When an unsupported 8-cation-layer ZrO₂ (111) slab cleaved from the monoclinic P21/c phase (surface oxygen replaced by fluorine (2 F per O), 4 O exchanged per side per 49 Å²) is calculated with r²SCAN+rVV10 (remark: not checked against measurements), the surface stress f along the 7.33 Å cell axis (f > 0 for tension) is 0.07 N/m, the surface stress f⊥ (perpendicular to the 7.33 Å cell edge, positive for tension) is 1.83 N/m and the surface shear stress magnitude along the 7.33 Å cell vector is 0.81 N/m.